DFT results

1. aluminum phosphate (0001) with a platinum(111) overlayer: r2SCAN+rVV10 with HSE06 band edges (remark: this method failed a lab check: a barrier's change between two metals on one substrate) Schottky barrier Φn 3.73 eV, Schottky barrier Φp 4.11 eV
2. rhombohedral molybdenum disulfide (0001) with a tungsten disilicide (001) overlayer, lattice match 2: r2SCAN+rVV10 minimum interfacial distance 2.51 Å, interfacial dipole -0.336 eV
3. Ga4GeO8(001) with a platinum diarsenide (100) overlayer: r2SCAN+rVV10 work of separation 1.17 J/m2, minimum interfacial distance 1.76 Å, interfacial dipole -0.962 eV
4. lanthanum lutetium oxide (100) with a MgAg(110) overlayer: r2SCAN+rVV10 (remark: this method failed a lab check: work of separation) work of separation 1.26 J/m2
5. In0.1875Al0.8125P/MgS0.8125Se0.1875 on GaAs(110): HSE06+SOC VBO (first layer − the second layer) 1.59 eV, computed Eg(first layer) 2.14 eV, computed Eg(second layer) 4.12 eV
6. HfS2 on MoTe2: r2SCAN+rVV10 with HSE06 band edges CBO (top layer − the bottom layer) -1.04 eV
7. Ag in Cu at 500 K: DFT (r2SCAN) ΔG_seg (bulk → GB) -0.379 eV, lowest site segregation energy ΔE_seg -0.613 eV, misfit volume ΔV 6.21 Å^3
8. xenon(100) with a xenon difluoride (101) overlayer: r2SCAN+rVV10 work of separation 0.118 J/m2, minimum interfacial distance 3.28 Å, interfacial dipole 0.0606 eV
9. ε-GaSe(0001) on top of indium(III) selenide (10-10): r2SCAN+rVV10 with HSE06 band edges VBO (film − the substrate) 0.786 eV, CBO (film − the substrate) 0.702 eV
10. Ca3VN3(001) on top of AlInP2(100) [zincblende (110)]: r2SCAN+rVV10 with HSE06 band edges VBO (film − the substrate) 0.188 eV, CBO (film − the substrate) -0.0918 eV
11. SnF3(100) with a tantalum phosphide (101) overlayer: r2SCAN+rVV10 (remark: this method failed a lab check: work of separation) work of separation 1.10 J/m2
12. indium oxide (100) with a tantalum triselenide (001) overlayer: r2SCAN+rVV10 (remark: this method failed a lab check: work of separation) work of separation 0.887 J/m2